DFT results

## ordered GaP0.75As0.25 (No. 160), S_{P} (site 1 of 3), sublattice concentration 1/12
PBEsol results
calculated gap between filled and empty levels: 0.000 eV

## ordered W0.5Mo0.5S1.5Te0.5 (No. 156), W_{Mo}⁰ (site 2 of 2), supercell size: 48 atoms
PBE results
calculated gap between filled and empty levels: 0.000 eV

## antifluorite lithium sulfide (No. 225), H_{i}⁰, supercell size: 48 atoms
PBEsol results
calculated gap between filled and empty levels: 0.793 eV

## As2Ga2InSb (No. 8), V_{In}⁰, -1% biaxial strain in the (001) plane of the ordered structure, 30-atom supercell
r²SCAN results
calculated gap between filled and empty levels: 0.000 eV

## ordered In0.5Ga0.5Se0.5Te0.5 (No. 156), Sb_{Te} (next to 3 Ga), sublattice concentration 1/8
vdW-DF-C09 results
calculated gap between filled and empty levels: 0.000 eV

## Rb2KAlF6 (Fm-3m), Hg substituting for K, 1 in 4
PBE0@PBE results
calculated gap between filled and empty levels: 2.218 eV
net spin moment of the cell: 1 μB
largest spin moment on one atom: 0.416 μB

## Ge2SbScTe5 (No. 156), Te_{Sb}⁰, supercell size: 36 atoms
HSEsol results
remark: doubtful: the step to a band edge, which was taken from another method's bands, may not hold here
calculated gap between filled and empty levels: 0.000 eV

## In3P2Sb (P3m1)
HSE06 results
calculated gap between filled and empty levels: 0.152 eV

## trigonal tellurium (No. 152), O_{i}⁰, supercell size: 27 atoms
PBE+D3(BJ) results
calculated gap between filled and empty levels: 0.015 eV

## ordered Hf0.5Ti0.5O2 (No. 11), N_{O} (site 1 of 4), sublattice concentration 1/16
HSE06 results
calculated gap between filled and empty levels: 2.413 eV
net spin moment of the cell: 1 μB
largest spin moment on one atom: 0.631 μB

## ordered Sn0.125Si0.375Ge0.5 (No. 38), V_{Sn}⁰, supercell size: 32 atoms
PBEsol results
calculated gap between filled and empty levels: 0.000 eV

## Cd3Hg3Se2STe3 (Cm), neutral Te-on-Hg antisite (site 2 of 2), 36-atom cell
PBEsol results
calculated gap between filled and empty levels: 0.000 eV

## ordered Sn0.5Ge0.5O (No. 129), V_{O}⁰ (next to 4 Ge), supercell size: 32 atoms
HSE06@PBE results
calculated gap between filled and empty levels: 0.502 eV

## ordered W0.75Mo0.25O3 (No. 99), Mo_{W}⁰ (site 1 of 3), supercell size: 32 atoms
PBEsol results
calculated gap between filled and empty levels: 0.154 eV

## NaLiNb2O6 (R3), N substituting for O (site 1 of 2), 1 in 24
PBEsol0 results
calculated gap between filled and empty levels: 3.062 eV
net spin moment of the cell: 1 μB
largest spin moment on one atom: 0.617 μB

## O7ScSi2Y (No. 5), N_{O} (site 4 of 4), 14.3% N-doped
HSE06 results
calculated gap between filled and empty levels: 3.098 eV
net spin moment of the cell: 1 μB
largest spin moment on one atom: 0.568 μB